DFT results

Formula  Space group  Case  Functional  Remark  Result
gas-phase reaction WH₃(O)Cl + H₂ → WH₄(O) + HCl  -  -  PW6B95-D3(BJ)//ωB97X-D3(BJ)  the same calculation in ωB97M-V missed its lab check on transition metals' reaction enthalpies  ΔH_r(T = 298 K) 186.6 kJ/mol
amorphous HfO2 with 6.7 OH per nm²  -  O atom (in C9H21O3Ti; bonded to C and Ti, and to Hf of the surface) of the adsorbed product of the step O-H* + Ti(OiPr)4 → O-Ti(OiPr)3* + iPrOH, coverage 0.84 per nm²  HSE06 ΔSCF on r²SCAN+rVV10 geometries  not checked against measurements; one small patch, and a learned potential made the glass; the product may have lower forms  core-electron binding-energy shift of O 1s relative to O bonded to C and Ti in Ti(OiPr)4 vapour -0.78 eV
ordered Hf₀.₅Zr₀.₅O₂  P1̄, triclinic  substitutional Ca impurity at the Hf site, alloy with an ordered atomic arrangement  r²SCAN with HSE06 band edges + a polaron self-interaction correction  a charge may not be stable; such peaks were too low in GaN  PL peak position for radiative electron capture by the -1 charge state 2.86 eV
AlIr  Pm3̄m, cubic  Ge diffusion by exchange with a vacancy, replacing iridium, with an iridium-site vacancy as its partner  PBEsol on r²SCAN geometries  the same calculation in r2SCAN missed its lab check; an upper bound  activation energy for diffusion with a frozen-in vacancy concentration 4.40 eV
wurtzite Al₀.₆₇Sc₀.₃₃N(0001) thin-film capacitor with its top and bottom Pt(111) electrodes shorted together  -  8 cation planes thick, ordered alloy with zigzag chains of the rarer cation, fcc Pt strained to fit the film, abrupt single-domain model, with 1 N removed and 1 O added for each outermost cation at its top interface, polarized toward the top interface  PBEsol on r²SCAN+rVV10 geometries  not checked against measurements; includes any change in the interface's reconstruction  uncorrected N-exchange energy of the interface with respect to the stoichiometric interface, N₂ and O₂ at 0 K -2.99 eV per N replaced
bare W(110)  -  ordered monolayer of the carboxylic acid C8H8O2 (R-COOH → RCOO* + ½ H2, R = benzyl)  r²SCAN+rVV10 on rev-vdW-DF2 geometries  not checked against measurements; a small difference, which magnifies errors  energy change per molecule added on taking the packing density from 3.54 to 4.04 per nm² (negative if energy is released) -2.2 eV
the second intermediate in the aqueous cleavage of the Si-Ge bond of SiH(OH)2-GeH3 (a cluster model of SiGe) by water (helped by NH3)  -  3 further explicit waters, etchant at 1 mol/L, associative path; at this point: with the bond broken and a new group on the center  ωB97M-V/SMD//B3LYP-D4  -  net atomic charge of the silicon centre from intrinsic atomic orbitals 1.67 e; leaving Ge atom charge (IAO) -0.36 e
α-cristobalite SiO2(101) with 4.9 single silanols per nm², after adding 2.5 HF per nm²  -  one impact of a neutral 50 eV Ar atom, incident along the normal, aimed at a point 0.1 Å from the highest Si atom, on a line that passes 0.65 Å from F 0.4 Å above the top and 0.10 Å from Si 1.1 Å below the top, slab at 0 K  r2SCAN  not checked against measurements; a longer run might end differently; an atom too slow to escape was removed all the same; one trajectory, not a mean  net energy change of the relaxed slab plus any departed species at rest, relative to the pristine slab and the free projectile 5.09 eV
gas-phase dissociative ionization e⁻ + Pt(MeCp)Me2(NH2) → PtMe2(NH2) + MeCp⁺ + 2 e⁻  -  -  ωB97M-V//ωB97X-D3(BJ)  not checked against measurements; a ground state's spin is unsure  reaction threshold energy from thermochemistry at 0 K 10.58 eV
Si (001) (2×1 phase, H-capped elsewhere)  -  band of the antisymmetric Si-C stretch of C bonded to four Si (mixed with the rock of SiH2 bonded to C and Cl; the higher in wavenumber of 2 such; one mode per cell) at the reacting site after the step SiH2Cl2(g) → SiH2Cl* + Cl* (at the two atoms of one dimer (bare Si and bare C)), 2.4 nm² supercell  rev-vdW-DF2  not checked against measurements; the product may have lower forms  out-of-plane IR intensity per cell 0.1 km/mol
beta-Si₃N₄  P6₃/m, hexagonal  O interstitial complexed with an O interstitial, total magnetic moment 1 μB for q = -1 and 0 μB for q = -2  DD-r²SCAN  such values missed their lab check  photoluminescence linewidth at 0 K for recombination of a conduction-band electron with the defect in charge state -1 0.60 eV; emission bandwidth at 0 K for hole capture by a center of charge -2 0.61 eV
TaC  Fm3̄m, cubic  one excess Au atom, occupying a C site after displacing its C atom  r2SCAN  -  Bader charge on Au -0.96 e; local magnetic moment on Au 0 μ_B; relaxation volume ΔV_rel 26.1 Å^3; nearest Au–C separation 2.10 Å; nearest Au–Ta separation 2.51 Å
rutile SnO₂  -  substitutional Ga impurity at the Sn site complexed with the O vacancy, charge +2, spin 1/2, about Cs symmetry, nucleus: O with 1 Ga at 1.96 Å and 2 Sn at 2.11 Å, 2.74 Å from the atom with the most spin, mean of 2 alike  DD-PBE0 on HSE06 geometries  -  a_iso(¹⁷O) -4.52 MHz; anisotropic ¹⁷O hyperfine coupling constant b (A∥ = a + 2b) -5.64 MHz; e²qQ/h for ¹⁷O 6.50 MHz; integrated spin magnetization in the atom's Voronoi volume 0.029 electrons
B on Ni's site in amorphous Ni60Nb40  -  mean over sites  PBEsol on r²SCAN geometries  not checked against measurements; a learned potential made the glass; only 2 sites gave a value; sites were chosen for an easy hop of the host's atom  hopping barrier to a neighbouring vacant Ni site 0.50 eV
Ta at the Σ7 (321)[-111] symmetric tilt grain boundary in fcc Ir  -  1.21 solute atoms per nm²  r2SCAN  this method missed its lab check  strongest-binding-site segregation energy, relative to the most stable site in bulk Ir (negative if bound) -0.16 eV
Nb₄N₃  I4/mmm, tetragonal  H interstitial migration, ∥ [001], direction of lowest diffusivity, no quantum tunneling  RPBE + harmonic transition-state theory on rescaled r²SCAN geometries and vibrations  not checked against measurements; a lower path may have been missed  log10 of the diffusion coefficient in m²/s at 100 °C -50.7; log10 of the diffusion coefficient in m²/s at 400 °C -30.3; log10 of the diffusion coefficient in m²/s at 800 °C -20.9; diffusion E_a (local Arrhenius slope, 400 °C) 3.38 eV; log10 of the diffusion pre-exponential factor D_0 (m²/s) at 400 °C -4.9
bare tetragonal SrTiO3(001), SrO-ended  -  ordered monolayer of the phosphonic acid C6H7O3P (R-PO(OH)2 → RPO3H* + H*, R = phenyl, H* on a surface anion), 4.95 molecules per nm², 3 per cell  rev-vdW-DF2  this kind of calculation missed its lab check; such changes were mostly too negative  coating-induced vacuum level shift without band bending 1.53 eV
TaN  P-6m2  Be migration by the interstitial mechanism  r2SCAN  -  net Bader charge of the Be atom in the transition state 1.27 e; magnetic moment of Be at the transition state 0 μ_B; saddle-point relaxation volume 12.0 Å^3; nearest beryllium-nitrogen distance at the transition state 1.38 Å
clean Ti(0001)  -  O atom (in O2Ru; bonded to Ru, and to 3 Ti of the surface; one of 2 alike) of reacted RuO4 (split into ORu (on Ti) and 3 × O (on Ti)), surface concentration Γ = 0.84 nm⁻²  r²SCAN ΔSCF on r²SCAN+rVV10 geometries  its lab check passed, but had no case like this; other products may be lower  O 1s core-level binding energy relative to E_F (calibrated against one experimental peak) 530.75 eV
a shorted capacitor of tetragonal (P4mm) KNbO3 (001) between SrO-ended SrNbO3(001) electrodes  -  17 cation planes thick, ending in NbO2, cubic perovskite SrNbO3 strained to fit the film, started as one domain, polarity named as it started, planes counted from the interface that the polarization points away from  r²SCAN+rVV10  not checked against measurements; the film split into two opposed domains, so its polarization and field are only means  out-of-plane polar cation–anion displacement δ_z in cation plane 7 0.13 Å; out-of-plane polar cation–anion displacement δ_z in cation plane 8 0.07 Å; out-of-plane polar cation–anion displacement δ_z in cation plane 9 0.07 Å; out-of-plane polar cation–anion displacement δ_z in cation plane 10 0.02 Å; out-of-plane polar cation–anion displacement δ_z in cation plane 11 -0.01 Å; out-of-plane polar cation–anion displacement δ_z in cation plane 12 -0.04 Å
nitrogen on the oxygen site near the SiO₂/Si₃N₄ interface  -  site in the amorphous SiO₂ film, 5.2 Å off interface 2, CN = 2 (Si)  HSE06  one site in one model; one charge is only metastable; this method missed its lab check; includes rebonding  optical (vertical) transition level ε_opt(+1→0) with respect to the valence band maximum of amorphous Si₃N₄ 3.72 eV; reorganisation energy released in charge state 0 after vertical charge transition from +1 4.82 eV; mass-weighted structural difference between the equilibrium geometries in charge states +1 and 0 5.6 amu^½ Å
a-InZnO (In:Zn = 1:1)  -  Zn atom (neighbours O at 1.86, 1.87 and 1.95 Å; nearest metal Zn at 2.56 Å; 2.09 Å from the defect) at an O vacancy (charge +2; the missing O was bonded to 1 In and 2 Zn; nearest metals Zn at 2.1 Å, Zn at 2.1 Å, In at 2.5 Å, In at 3.4 Å and Zn at 3.5 Å)  r²SCAN ΔSCF  not checked against measurements; a learned potential made the glass; without the cell's charged background, about 0.2 eV higher per unit of positive charge  XPS chemical shift ΔE_b of the Zn 2p level relative to its mean in the defect-free film 1.03 eV
Os  P63/mmc  Pd on Os's site  r2SCAN  -  Bader charge on Pd -0.18 e; local magnetic moment on Pd 0 μ_B; relaxation volume ΔV_rel 0.6 Å^3; nearest Pd–Os separation 2.70 Å
the reaction SiH3N(CH3)2* → N(CH3)2* + SiH3* on Si-terminated Mo3Si(110) precovered with 3.7 N(CH3)2 per nm²  -  1.35 nm² cell  RPBE//rev-vdW-DF2  the layer rearranges into a higher form than its reference, and a lower one may exist; the search may have missed a lower arrangement of the layer  activation barrier relative to the adsorbed reactant 1.92 eV; TS energy shift, covered minus clean surface, gas-referenced 1.24 eV